DFT results

[DFT-r2SCAN] Ga8SiO14 (Pmc21): magnetic moment = 0.00 μB per atom
[DFT-r2SCAN] ScLa4Te5 (R-3m, No. 166): magnetic moment = 0.00 μB per atom
[r²SCAN+rVV10] Ta7S12 (C2/m, No. 12): incompressibility = 72 GPa
[r²SCAN+rVV10] Ru2NbTi(331) (Fm-3m, No. 225): surface formation energy = 2.74 J m⁻²
[DFT-r2SCAN] Ag2GeTe2Se(100) (Cmc21, No. 36) (remark: on (100), next to Ge and Se): r2SCAN final-state (FS) energy of H2 split into neighbouring adsorbates = 0.78 eV, transition-state energy E_TS for dissociative adsorption of H2 (r²SCAN) = 1.34 eV
[DFT-r2SCAN] ordered Mg0.8Hg0.2 (I4/m, No. 87): magnetic moment = 0.00 μB per atom
[the study of a defect (r²SCAN, against HSE06's band edges)] GaN, silver in an interstitial position: E_f(defect) at E_F = (E_V + E_C)/2 for the most favorable chemical potentials = 6.80 eV, formation energy of the interstitial with the Fermi level at midgap, referenced to the pure element = 6.80 eV
[DFT-r2SCAN] ZnCu2GeTe2S2(100) (C2, No. 5): ionization potential = 4.76 eV